Simulation summary

We ran rev-vdW-DF2 on InTe (R-3m, no. 166) (biaxial ε_∥ = -0.8%, (0001) plane) and found that its ΔE vs. the undeformed cell is 1.032 meV/atom and its mean in-plane stress (negative in compression) is -0.467 GPa. When MgCdTe2 (Pmc21) is calculated with PET-OMat-S (machine-learned potential), the average lattice thermal conductivity at 300 K is 4.235 W/m·K and the isotropic average of the lattice thermal conductivity tensor at 300 K in the absence of isotopic disorder is 4.318 W/m·K. When CdHg3Te4 (R3m) (at 1 GPa) is calculated with DFT-r2SCAN, the volume is 34.6 Å³ per atom. When Cs₃Au₃P₂ (R-3m, no. 166) is calculated with rev-vdW-DF2, the volume is 32.3 Å³ per atom. When YCuTe2 (P3m1) is calculated with DFT (LDA) (remark: without LO-TO splitting), the highest optical phonon frequency at Γ is 190 1/cm. When BaGaAlS₄ (P4/nbm, no. 125) is calculated with PET-MAD-S 1.6 (machine-learned potential), the volume is 26.0 Å³ per atom. We ran N12 on Pd₂P₄S₅O₇ (P1, no. 1) and found that its volume is 16.8 Å³ per atom. We ran EAM (force field) on Mg3Pd6Ag2Au (C2/m) (+0.8% biaxial strain in the (001) plane) (remark: doubtful: it relaxed to a cell whose proportions differ from the given one's by over 8%) and found that its lowest zone-center optical phonon frequency (negative if imaginary) is 54.20 1/cm. We ran DFT-PBEsol on InGaPAs (Pmm2, no. 25) and found that its volume is 23.9 Å³ per atom. When ScZnRhO₄ (Imma, no. 74) is calculated with DFT-HSE06, the heat of formation is -2.14 eV/atom. We ran optB86b-vdW on Ru₂Rh₃Al₅ (P4/mmm, no. 123) and found that its calculated E_g is 0.00 eV. We ran PET-OMAD-S (machine-learned potential) on In₂GaAl₂P₅ (I-4m2, no. 119) (remark: without LO-TO splitting) and found that its highest optical phonon frequency at Γ is 435 1/cm. We ran DFT-PBEsol on BiInS3 (P21/m) (+1.6% biaxial strain in the (010) plane) and found that its total (electronic + ionic) dielectric constant is 36.5. When Mg₄HgSe₂Te₃ (Imm2, no. 44) is calculated with r2SCAN+rVV10, the harmonic average of the effective mass of holes over crystal directions is 0.472 m_0. We ran PET-OMat-S (machine-learned potential) on AuInSb₂ (P4/mmm, no. 123) and found that its c11 is 44.38 GPa, its c12 is 38.52 GPa, its c13 is 34.42 GPa, its c33 is 57.24 GPa and its c44 is -70.64 GPa. When SrLaCo (Cmcm, no. 63) is calculated with vdW-DF, the volume is 32.4 Å³ per atom. We ran DFT-PBEsol on Li₅PS (P4/mmm, no. 123) and found that its bulk modulus B_0 is 43 GPa. We ran DFT-PBEsol on TiAl₂Si (I-4m2, no. 119) and found that its volume is 14.5 Å³ per atom. When Pd₂RhAl (P4/mmm, no. 123) is calculated with RPA@PBEsol (remark: doubtful: it includes the strain energy of another functional's geometry), the heat of formation is -0.52 eV/atom. When NaLuS₂ (R-3m, no. 166) is calculated with DFT-PBEsol, the total (electronic + ionic) dielectric constant is 13.3. We ran DFT-PBEsol on AgCu (Amm2, no. 38) and found that its calculated E_g is 0.00 eV. We ran r2SCAN+D3(BJ)-ATM on LaScNb₂O₈ (I-4, no. 82) and found that its volume is 12.4 Å³ per atom. We ran DFT-r2SCAN on SiSn (Pmm2, no. 25) (remark: without LO-TO splitting) and found that its highest optical phonon frequency at Γ is 438 1/cm. We ran PET-OMAD-S (machine-learned potential) on Ga₅Al₃Sb₂As₆ (Amm2, no. 38) and found that its bulk modulus B_0 is 60 GPa.